DFT results

Q: What does PET-OMAD-S (machine-learned potential) give for the La<sub>6</sub>NS<sub>2</sub>Se<sub>3</sub>(010) surface (C2/m) (d<sub>slab</sub> = 18.4 Å)?
A: The surface energy is 0.7 J/m².

Q: What does r2SCAN+D3(BJ)+SOC give for the (100) surface of TiVAs (P4/nmm) (8.9 Å film)?
A: The surface energy is 2.6 J/m².

Task: estimate the BEEF-vdW result for the (10-10) surface of Ni2Zn2Ge (P-3m1) (13.6 Å film) (remark: doubtful: it includes the strain energy of another functional's geometry).
Answer: surface energy 1.4 J/m²

Task: estimate the mBEEF result for the Ga<sub>3</sub>RhSr(100) surface (I4mm) (d<sub>slab</sub> = 13.0 Å) (remark: doubtful: it includes the strain energy of another functional's geometry).
Answer: surface energy 1.0 J/m²

Task: estimate the r2SCAN result for the (010) surface of Cr3C (Pnma) (16.5 Å film).
Answer: surface energy 3.6 J/m²

Q: What does WC give for the CrIr(101) surface (P4/mmm) (d<sub>slab</sub> = 6.4 Å) (remark: doubtful: it includes the strain energy of another functional's geometry)?
A: The surface energy is 2.8 J/m².

Q: What does mBEEF give for the IrTa(100) surface (I4<sub>1</sub>/amd) (d<sub>slab</sub> = 9.7 Å) (remark: doubtful: it includes the strain energy of another functional's geometry)?
A: The surface energy is 3.1 J/m².

Task: estimate the PBEsol result for the Cd<sub>2</sub>HgS<sub>2</sub>Te(100) surface (Imm2) (d<sub>slab</sub> = 12.9 Å).
Answer: surface energy 0.3 J/m²

Q: What does HSE06 give for the La<sub>5</sub>PtZn<sub>4</sub>(110) surface (P4/mmm) (d<sub>slab</sub> = 7.8 Å) (remark: doubtful: it includes the strain energy of another functional's geometry)?
A: The surface energy is 0.8 J/m².

Task: estimate the MS-PBEl result for the As<sub>2</sub>Ni<sub>8</sub>Sn(100) surface (P-1) (d<sub>slab</sub> = 8.2 Å) (remark: doubtful: it includes the strain energy of another functional's geometry).
Answer: surface energy 1.4 J/m²

Task: estimate the PBEsol result for the (101) surface of Ti5Ga3 (I4/mcm) (11.1 Å film).
Answer: surface energy 2.0 J/m²

Task: estimate the r2SCAN result for the (001) surface of PbNbF6 (Fm-3m) (8.8 Å film).
Answer: surface energy 0.1 J/m²

Task: estimate the r2SCAN+SOC result for the BPt<sub>2</sub>(010) surface (Pnnm) (d<sub>slab</sub> = 5.6 Å).
Answer: surface energy 2.1 J/m²

Task: estimate the SevenNet-l3i5 (machine-learned potential) result for the (001) surface of ScPdSi (Pnma) (11.2 Å film).
Answer: surface energy 1.6 J/m²

Q: What does PBEsol give for the Ag<sub>3</sub>Cu(10-10) surface (R-3m) (d<sub>slab</sub> = 8.1 Å)?
A: The surface energy is 1.2 J/m².

Task: estimate the r2SCAN+SOC result for the ordered Hf<sub>0.5</sub>Ti<sub>1.5</sub>CN(110) surface (P4mm) (d<sub>slab</sub> = 6.5 Å) (remark: doubtful: it includes the strain energy of another functional's geometry).
Answer: surface energy 1.5 J/m²

Q: What does SevenNet-0 (machine-learned potential) give for the (110) surface of La3AuS6 (P-1) (10.7 Å film) (remark: doubtful: the cells may differ in a second way, such as a distortion that only some of them made, so their differences needn't come from the stated change)?
A: The surface energy is 0.5 J/m².

Q: What does PET-OMAD-S (machine-learned potential) give for the Au<sub>3</sub>InSb<sub>2</sub>(100) surface (I4/mmm) (d<sub>slab</sub> = 7.9 Å)?
A: The surface energy is 0.7 J/m².

Q: What does PBEsol give for the (10-10) surface of CoPt2 (P-62m) (6.3 Å film)?
A: The surface energy is 2.1 J/m².

Q: What does r2SCAN give for the (010) surface of W2CoNi (C2/m) (6.9 Å film) (remark: doubtful: it includes the strain energy of another functional's geometry)?
A: The surface energy is 2.5 J/m².

Task: estimate the HSE06 result for the CoSiZr(010) surface (Pnma) (d<sub>slab</sub> = 7.6 Å) (remark: doubtful: it includes the strain energy of another functional's geometry).
Answer: surface energy 2.7 J/m²

Task: estimate the r2SCAN+SOC result for the GeIrY(110) surface (Pnma) (d<sub>slab</sub> = 7.2 Å) (remark: doubtful: it includes the strain energy of another functional's geometry).
Answer: surface energy 1.8 J/m²

Q: What does HSE06 give for the InMg<sub>2</sub>PtSr(100) surface (I4mm) (d<sub>slab</sub> = 8.7 Å) (remark: doubtful: it includes the strain energy of another functional's geometry)?
A: The surface energy is 0.8 J/m².

Task: estimate the PET-OMAD-S (machine-learned potential) result for the Pt<sub>2</sub>ScZn(110) surface (P4/mmm) (d<sub>slab</sub> = 9.3 Å).
Answer: surface energy 1.2 J/m²

Task: estimate the r2SCAN result for the HfIr<sub>3</sub>Sc<sub>2</sub>(110) surface (P4/mmm) (d<sub>slab</sub> = 8.8 Å).
Answer: surface energy 2.0 J/m²

Q: What does PET-MAD-S 1.6 (machine-learned potential) give for the GePdPt(100) surface (I-4m2) (d<sub>slab</sub> = 9.9 Å)?
A: The surface energy is 1.3 J/m².

Task: estimate the LDA result for the (100) surface of Sc2Si3 (Fdd2) (6.7 Å film) (remark: doubtful: it includes the strain energy of another functional's geometry).
Answer: surface energy 1.4 J/m²

Q: What does PET-OMAD-S (machine-learned potential) give for the GaYZr<sub>2</sub>(010) surface (Cmcm) (d<sub>slab</sub> = 10.3 Å)?
A: The surface energy is 0.7 J/m².

Q: What does r2SCAN give for the B<sub>2</sub>Ba<sub>2</sub>MnO<sub>6</sub>(100) surface (C2/m) (d<sub>slab</sub> = 12.5 Å) (remark: not the ground state)?
A: The surface energy is 0.8 J/m².

Q: What does HSE06 give for the (100) surface of HfO2 (Pmn21) (8.5 Å film)?
A: The surface energy is 1.9 J/m².

Task: estimate the r2SCAN result for the Se<sub>4</sub>VZr(001) surface (P2<sub>1</sub>) (d<sub>slab</sub> = 13.1 Å) (remark: doubtful: it includes the strain energy of another functional's geometry).
Answer: surface energy 0.9 J/m²

Q: What does r2SCAN give for a (010) slab of barium monosilicide (BaSi) (Pnma) (d<sub>slab</sub> = 8.1 Å) (remark: doubtful: it includes the strain energy of another functional's geometry)?
A: The surface energy is 0.5 J/m².